DFT results

[HSE03] ScAl3N4 (No. 221) (remark: doubtful: it includes the strain energy of another functional's geometry): excess enthalpy over a mechanical mixture of Fm-3m ScN and Fm-3m AlN = 181.9 meV atom⁻¹
[HSE06] ScAlN2 (P4/mmm) (remark: doubtful: it includes the strain energy of another functional's geometry): excess enthalpy over a mechanical mixture of Fm-3m ScN and Fm-3m AlN = 204.4 meV atom⁻¹